Calculated properties

Within r²SCAN+rVV10, orthorhombic MoTa7 (space group Cmmm, No. 65) is found to have a compression modulus of 214 GPa.